- TaNi3 (001)/ZnSiAs2 (110): r²SCAN+rVV10 shortest distance across the interface 2.15 Å, interface dipole barrier 0.211 eV
- tetragonal Cd3F7Sb3Sr5 (space group P4/nmm): r²SCAN+rVV10 elastic shear modulus 30 GPa, modulus of elasticity 77 GPa
- monolayer PbI2 on NbC(100): r²SCAN+rVV10 ideal work of separation (unrelaxed) 0.351 J m⁻², interfacial separation d_int 3.35 Å, contact work function 3.66 eV, VL shift on addition of the two-dimensional layer 0.00205 eV
- tetragonal Hf7O16Zr (111) surface (space group P-42m): r2SCAN surface energy 1.10 J m⁻²
- Ir (001) in contact with zircon-structured ZrSiO4 (101): r²SCAN+rVV10 with HSE06 band edges φBn 3.13 eV
- NiSi2 (110)/AlP (110): r²SCAN+rVV10 with HSE06 band edges (remark: this method failed a lab check: a barrier's change between two metals on one substrate) φBn 0.512 eV, φBp 1.75 eV
- hexagonal CdSe (0001)A on a BaMg2P2 (0001) substrate: r²SCAN+rVV10 with HSE06 band edges VBO (film − the substrate) -0.475 eV, CBO (film − the substrate) -0.774 eV
- Ac (110)/B (11-20), coincidence cell 2: r²SCAN+rVV10 with HSE06 band edges (remark: this method failed a lab check: a barrier's change between two metals on one substrate) φBn 1.72 eV, φBp 0.338 eV
- interface between AlIr and a-ZrO2: r²SCAN with HSE06 band edges (remark: a learned potential made the glass; doubtful) φBp 3.81 eV
- tetragonal BaTiO3 (100) on a cubic CdS (100) substrate, coincidence cell 2: r²SCAN+rVV10 with HSE06 band edges VBO (film − the substrate) -0.734 eV, CBO (film − the substrate) 0.440 eV
- TbAs (100)/Pb2O3 (10-1): r²SCAN+rVV10 shortest distance across the interface 1.85 Å, interface dipole barrier -1.37 eV
- Re (0001) in contact with orthorhombic perovskite-structured SrHfO3 (001): r²SCAN+rVV10 with HSE06 band edges φBn 1.85 eV